compound & system & theory & remark & areal density of contacts from the film's Al to the electrode's Mo [per nm²] & shortest length of contacts from the film's Al to the electrode's Mo [Å] & mean length of contacts from the film's Al to the electrode's Mo [Å] & areal density of contacts from the film's Sc to the electrode's Mo [per nm²] & shortest length of contacts from the film's Sc to the electrode's Mo [Å] & mean length of contacts from the film's Sc to the electrode's Mo [Å] \\
\hline
shorted MIM capacitor with a wurtzite Al$_{0.67}$Sc$_{0.33}$N(0001) dielectric and Mo(110) electrodes & 8 cation planes thick, ordered alloy with zigzag chains of the rarer cation, bcc Mo strained to fit the film, abrupt single-domain model, with 1/3 N removed and 1/3 O added for each outermost cation at its top interface, polarized away from the top interface, at the interface that the polarization points toward & r²SCAN+rVV10 & not checked against measurements & 19.3 & 2.75 & 2.99 & 15.7 & 2.76 & 3.43 \\